DFT results

Crystal & Case & Functional & Remark & Core-level C 1s binding-energy shift (relative to C bonded to 3 H and C in gaseous CCTBA) [eV] \\
\hline
α-cristobalite SiO2(101) with 4.9 Q³ silanols/nm² & C atom (in a molecule with no bond to the surface; bonded to 3 H and C; one of 3 alike) of intact adsorbed dicobalt hexacarbonyl tert-butylacetylene, adsorbate coverage of 0.61 per nm² & HSE06 ΔSCF on r²SCAN+rVV10 geometries & not checked against measurements & -0.62 \\